compound; case; theory; remark; C_Q(⁶⁷Zn) [MHz]; asymmetry parameter of the nuclear quadrupole interaction
amorphous InGaZnO_x (In/Ga/Zn molar ratio 5/1/3); "Zn atom (neighbours O at 1.90, 2.00 and 2.05 Å; H at 1.62 Å; nearest metal In at 2.75 Å; 1.62 Å from the defect) at an O vacancy holding one H (charge -1; as H on metal; the missing O was bonded to 3 In and 1 Zn; nearest metals In at 2.0 Å, In at 2.0 Å, Zn at 2.3 Å, In at 2.5 Å and In at 3.7 Å)"; LAK on r²SCAN geometries; "such values missed their lab check; a learned potential made the glass; it may ionize in a larger cell; metals trap two of the electrons, and in HSE06 such forms are almost never as stable as charge +1; the sign means little, as η is near 1"; -17.4; 0.94